When Cs4ClBr3 [Pm-3m] is calculated with r2SCAN meta-GGA, the ΔEf is -2.14 eV/atom. We ran DFT (PBEsol) on rhombohedral lanthanum scandium nitride (LaScN2) [R3m] (on the lattice of YScN2) and found that its theoretical E_gap is 0.00 eV. When trigonal C1 Ga2 N1 Zr4 [P-3m1] is calculated with r2SCAN meta-GGA, the calculated density is 6.646 g/cm^3, the avg. NN distance rNN is 2.447 Å, the cell length a is 3.308 Å, the cell length c is 13.98 Å and the average nearest-neighbor distance at the 3-coordinate Zr site is 2.285 Å. When L12 VPt3 (+2% uniaxial strain along [111], other dimensions held) is calculated with r2SCAN meta-GGA, the DOS within ~0.2 eV of EF is 0.934 states/eV per atom, the spin polarisation of the electronic states near the Fermi level is 59.16 %, the largest atomic spin magnetic moment is 1.756 μB, the elastic strain energy is 7.731 meV/atom and the longitudinal stress in uniaxial tension (+) or compression (−) is 8.052 GPa. Experimentally, unstrained VPt3 (phase not stated) has an ordered moment of 1 μB (for V, 1.7 K, atomically ordered). We ran PET-OMat-S (machine-learned potential) on rhombohedral scandium indium yttrium nitride (Sc2In2YN5) [R3m] and found that its Voigt–Reuss–Hill shear modulus is 94.81 GPa, its modulus of elasticity (Hill average) is 239.8 GPa, its elastic constant C11 is 331.5 GPa, its elastic constant C12 is 106.1 GPa, its elastic constant C13 is 84.26 GPa and its elastic constant C33 is 317.3 GPa. When tetragonal copper yttrium scandium nitride (CuY2ScN) [P4/mmm] is calculated with PET-OMAD-S (machine-learned potential), the min. optical phonon freq. at Γ (imag. as negative) is 86.33 cm^-1. When rhombohedral La-Cu-Ga compound LaCu2Ga [R-3m] is calculated with DFT (PBEsol), the min. optical phonon freq. at Γ (imag. as negative) is 73.69 cm^-1. We ran DFT (PBEsol) on cubic Ni4 O8 Si1 Sn1 [F-43m] (at 2 GPa) and found that its magnetic moment per atom is 0.57 μ_B/atom.